compound, symmetry, system, functional, reflectance at 589 nm [%], refractive index at 589 nm, extinction coefficient at 589 nm, refractive index at 193 nm, extinction coefficient at 193 nm
Zr2S3, "C2/m, monoclinic", -2.25% uniaxial strain along [100], PBEsol, 30.41, 1.875, 1.585, 2.256, 2.010